Crystal, Space group, Method, Result
Rh12GaB6, Im-3, r2SCAN meta-GGA, position of the highest-frequency peak in the boron NQR spectrum 0.228 MHz
TlLaMgBr6, P-31c, r²SCAN+rVV10, position of the highest-frequency peak in the bromine NQR spectrum 37.8 MHz